Computed values

Crystal & Space group & Case & Method & Result \\
\hline
Pd$_{2}$Zr$_{2}$N & P-3m1, no. 164 & - & r²SCAN & net magnetic moment 0.0 μB/atom \\
FeTiSb & Pnma, no. 62 & - & r²SCAN & net magnetic moment 0.0 μB/atom \\
Ni3Pd2Au & P-1 & (001) surface & RPBE & adsorption energy of whole CO in RPBE -1.27 eV \\
W3PtC2 & P-6m2 & - & r²SCAN & bulk modulus 355 GPa \\
FeSbO$_{4}$ & P2/c, no. 13 & - & r2SCANh & volume 12 Å³/atom \\
Sn$_{2}$Li$_{2}$TeSe$_{2}$ & R-3m, no. 166 & - & HSE06 with spin-orbit coupling & theoretical band gap 1.0 eV \\
MgZnSi2P4 & I-4 & - & r²SCAN & formation energy -0.4 eV/atom \\
Zr$_{4}$HgN$_{3}$(10-10) slab & P6$_{3}$/mmc, no. 194 & - & r²SCAN & work function 3.2 eV \\
Ir$_{2}$LaGe$_{2}$(001) slab & P4/nmm, no. 129 & - & r²SCAN & surface energy 1.4 J/m2 \\
Sn$_{3}$Pb$_{7}$Au$_{3}$Pt$_{7}$Zr$_{4}$Sc$_{3}$Th$_{3}$ & R3m, no. 160 & - & r2SCAN+rVV10 & bulk modulus 117 GPa \\
La$_{4}$GeN$_{3}$ & P2$_{1}$/m, no. 11 & - & r²SCAN & formation energy -1.4 eV/atom \\
U(HPO3)2 & P-3m1 & - & the free ion's multiplets & free f ion's effective moment at 300 K 3.7 μB \\
CoAsP & Pbca, no. 61 & - & the study of doping limits (r2SCAN, against HSE06's band edges) & p-type doping limit above the valence-band top -0.17 eV; n-type doping limit below the conduction-band bottom -0.67 eV \\
VBiPbO$_{5}$ & P-1, no. 2 & elements: metals & r²SCAN & energy of the cheapest swap of two unlike atoms 0.12 eV \\
Cu16Cd8RuSi7Te8S24 & Cm & - & r2SCANh & formation energy -0.5 eV/atom \\
B3O8Tc & No. 19 & - & HSE & theoretical least direct gap 3.93 eV \\
CaSO3 & P63 & - & r²SCAN & shear modulus 32 GPa; Young's modulus 82 GPa \\
SrPb5Cu2S7 & P1 & - & r²SCAN & net magnetic moment 0.0 μB/atom \\
Rh$_{16}$Co$_{5}$Ge$_{7}$(001) slab & P4/mmm, no. 123 & slab: large & r²SCAN & adsorption energy of N by r2SCAN -0.63 eV; adsorption energy of O by r2SCAN 0.73 eV; adsorption energy of N less that of O by r2SCAN -1.35 eV \\
Nb$_{2}$TiS$_{6}$ & P-3m1, no. 164 & - & r2SCAN+rVV10 & bulk modulus 48 GPa \\
Ca$_{5}$Si$_{2}$Sb & I4/mcm, no. 140 & - & r²SCAN & density 2.83 g/cm³; energy above competing phases -31 meV/atom; cohesive energy 3.60 eV/atom; states at Fermi level 0.07 per eV per atom \\
Cu17Au5Tl2 & I4/mmm & - & r²SCAN & net magnetic moment 0.0 μB/atom \\
InNiLa$_{3}$S$_{7}$ & P6$_{3}$, no. 173 & - & r²SCAN & density 4.78 g/cm³; energy above competing phases 8 meV/atom; cohesive energy 5.11 eV/atom \\
LiTlAgInSe4 & I-4 & - & DD-r2SCANH with spin-orbit coupling & excess of the least direct gap over the band gap by DD-r2SCANH 0.00 eV \\
HfSc$_{3}$C$_{2}$ & P3m1, no. 156 & - & r²SCAN & shear modulus 65 GPa; Young's modulus 159 GPa \\
CaCu4Au3O12 & Im-3 & (110) surface, slab: large & RPBE & adsorption energy of H2O by RPBE -0.50 eV \\
C14 Ir$_{2}$Mg(11-23) slab & - & - & r²SCAN & surface energy 2.1 J/m2 \\
Cu$_{4}$S$_{3}$ & P6$_{3}$/m, no. 176 & - & GGA-PBEsol & bulk modulus 66 GPa \\
La$_{5}$Te$_{3}$ & P6$_{3}$/mcm, no. 193 & - & r2SCAN+rVV10 & volume 32 Å³/atom \\
AgLiTe & F-43m, no. 216 & - & HSEsol & volume 23 Å³/atom \\
Dy$_{2}$O$_{2}$CN$_{2}$ & P-3m1, no. 164 & - & GGA-PBEsol & energy to lift an f electron into the empty bands, in the Hubbard-I limit 5.6 eV \\
AlCuCa & P-6m2, no. 187 & - & r²SCAN & net magnetic moment 0.0 μB/atom \\